Mo$_{2}$NbSe$_{4}$ in C2/m, no. 12 was studied in DFT (PBE), where its mean density of states in a window of roughly ±0.2 eV centred on E$_{F}$ equals 0.557 states/eV per atom.
Al$_{4}$Ni$_{3}$ in C2/m, no. 12 (-1% [010] uniaxial strain) was studied in DFT (LDA), where its mean density of states in a window of roughly ±0.2 eV centred on E$_{F}$ equals 0.478 states/eV per atom, its E$_{strain}$ equals 0.417 meV atom⁻¹ and its uniaxial stress σ (positive in tension) equals -0.919 GPa.
Within DFT (PBEsol), Ir2NiCuAl4 in Cmmm (+2.4% uniaxial strain along [010], other dimensions held) is found to have a mean density of states in a window of roughly ±0.2 eV centred on E$_{F}$ of 0.334 states/eV per atom, an E$_{strain}$ of 5.195 meV atom⁻¹ and a uniaxial stress σ (positive in tension) of 5.168 GPa.
Within DFT (LDA), CsCl-type AlRh is found to have a mean density of states in a window of roughly ±0.2 eV centred on E$_{F}$ of 0.258 states/eV per atom, a mean Fermi velocity ⟨v$_{F}$⟩ of 5.880 10⁵ m/s, a VRH shear modulus G of 105.2 GPa, a Hill-averaged Young's modulus of 272.5 GPa, a second-order elastic constant C$_{11}$ of 329.7 GPa and a second-order elastic constant C$_{12}$ of 168.4 GPa.
Within rSCAN, GeCSi$_{6}$ in Cm, no. 8 ((100)-plane biaxial strain: -3.6%) is found to have a mean density of states in a window of roughly ±0.2 eV centred on E$_{F}$ of 0.094 states/eV per atom.
Within DFT (r2SCAN), PdCo$_{2}$ in I4/mmm, no. 139 is found to have a mean density of states in a window of roughly ±0.2 eV centred on E$_{F}$ of 0.830 states/eV per atom, a mean Fermi velocity ⟨v$_{F}$⟩ of 3.943 10⁵ m/s, a DOS spin polarization near E$_{F}$ of -67.62 % and a largest local spin magnetic moment μ$_{spin}$ of 1.988 Bohr magnetons.
beta-Cr2N in P-31m (+0.75% biaxial strain in the (0001) plane) was studied in DFT (LDA), where its mean density of states in a window of roughly ±0.2 eV centred on E$_{F}$ equals 1.003 states/eV per atom.
Cu3PBi in P-6m2 was studied in PBE+D3, where its mean density of states in a window of roughly ±0.2 eV centred on E$_{F}$ equals 0.599 states/eV per atom.
HfTaTi$_{2}$Si$_{4}$ in Pmmm, no. 47 ((001)-plane biaxial strain: -1%) was studied in DFT (PBEsol), where its mean density of states in a window of roughly ±0.2 eV centred on E$_{F}$ equals 0.527 states/eV per atom, its E$_{strain}$ equals 1.741 meV atom⁻¹ and its direction-averaged in-plane stress σ$_{ip}$ (positive for tension) equals -1.671 GPa.
ZrZn$_{4}$N$_{2}$As$_{2}$ in P4/mmm, no. 123 was studied in r2SCAN+SOC (remark: doubtful), where its mean density of states in a window of roughly ±0.2 eV centred on E$_{F}$ equals 0.089 states/eV per atom.
NbC in P$\bar{6}$m2, no. 187 was studied in DFT (PBE), where its mean density of states in a window of roughly ±0.2 eV centred on E$_{F}$ equals 0.834 states/eV per atom, its mean Fermi velocity ⟨v$_{F}$⟩ equals 3.597 10⁵ m/s, its direction-averaged ω$_{p}$ equals 5.347 eV, its ω$_{p}$ (basal plane) equals 5.521 eV, its ω$_{p}$ ∥ c equals 4.981 eV and its (ρλ)_avg over directions equals 7.120 10⁻¹⁶ Ω m².
NiRhRu$_{2}$ in P2/m, no. 10 (under 5 GPa pressure) was studied in DFT (LDA), where its mean density of states in a window of roughly ±0.2 eV centred on E$_{F}$ equals 1.258 states/eV per atom and its mean Fermi velocity ⟨v$_{F}$⟩ equals 3.730 10⁵ m/s.
Within DFT (LDA), TiKSe$_{2}$ in R3m, no. 160 ((0001)-plane biaxial strain: -3%) is found to have a mean density of states in a window of roughly ±0.2 eV centred on E$_{F}$ of 0.665 states/eV per atom, a mean Fermi velocity ⟨v$_{F}$⟩ of 2.876 10⁵ m/s and a largest local spin magnetic moment μ$_{spin}$ of 0.000 Bohr magnetons.
Within DFT (PBE), antiperovskite GaMn$_{3}$C is found to have a mean density of states in a window of roughly ±0.2 eV centred on E$_{F}$ of 0.755 states/eV per atom, a DOS spin polarization near E$_{F}$ of -39.39 % and a largest local spin magnetic moment μ$_{spin}$ of 1.391 Bohr magnetons. In experiments on it, the ordered moment is 1.8 μB (cubic perovskite type, for Mn, 4.2 K, antiferromagnetic state, neutron diffraction).
Within DFT (PBEsol), Hf3N2S3 in P-62m is found to have a mean density of states in a window of roughly ±0.2 eV centred on E$_{F}$ of 0.193 states/eV per atom.
Within DFT (PBE), PdSiAs in F-43m is found to have a mean density of states in a window of roughly ±0.2 eV centred on E$_{F}$ of 0.545 states/eV per atom and a mean Fermi velocity ⟨v$_{F}$⟩ of 7.002 10⁵ m/s.